K2(H3PO4)(SeO4) [Pc, no. 7] | r²SCAN | E above hull: 0.0 meV per atom | atomisation energy per atom: 4.10 eV per atom | mass per unit volume: 2.65 g/cc
ScRu2GaC [Cmcm, no. 63] | r²SCAN | L*: 78 | CIELAB a* (+ red, − green): -2 | CIE b*: 4 | chroma C*: 4